compound; space group; functional; result
Zn3BN3; P4/mmm; r²SCAN; formation energy -0.13 eV per atom
Ga2InAuLa; Imm2; HSE06; volume 22.2 Å³ per atom
V3TiO6; R3; SOGGA; "density of states within about 0.2 eV of the Fermi level 0.491 states/eV per atom; spin polarisation near the Fermi level 50.91 %; largest spin moment on one atom 1.353 μB"
PdZr2Si2; C2/m; BEEF-vdW; volume 17.2 Å³ per atom